Simulation summary

Calculations on the (001) surface of Ni4ZnO5 in Immm (14.6 Å film) with DFT-r2SCAN (remark: not the ground state) yield a specific surface energy of 1.98 J/m².
With DFT-PBEsol, we obtain for an InZnZr₂(100) slab in I4/mmm, tetragonal (10.8 Å film) a specific surface energy of 1.59 J/m².